ZnInGaO4 (space group R3m), Ir on Zn's site, ordered model, charge +3; DFT-HSE06 (remark: its small supercell probably lowers the symmetry); distance from Ir to O (the 3 nearest O) 1.85 Å; stretching force constant between Ir and O (the 3 nearest O) 25.9 eV/Å²; distance from Ir to O (the 4th nearest O) 2.00 Å; stretching force constant between Ir and O (the 4th nearest O) 10.2 eV/Å²; distance from Ir to O (the 5th nearest O) 2.07 Å; stretching force constant between Ir and O (the 5th nearest O) 7.7 eV/Å²